First-principles data

Within r²SCAN+rVV10, lanthanum-doped tetragonal Hf0.5Zr0.5O2 (space group P42/nmc) with La on 6.25% of its cation sites and compensating vacancies on 1.56% of its O sites (film constrained in plane to the (111) net of the polar phase, biaxially strained by -2%, own lowest-energy orientation, alloy modeled by one Hf15Zr15La2O63 SQS) (remark: the tetragonal cell is distorted, and is tetragonal only on average) is found to have an effective coordination number of La of 7.4, a mean bond length of La of 2.434 Å, an effective coordination number of Hf of 6.5, a mean bond length of Hf of 2.127 Å, an effective coordination number of Zr of 6.4 and a mean bond length of Zr of 2.134 Å.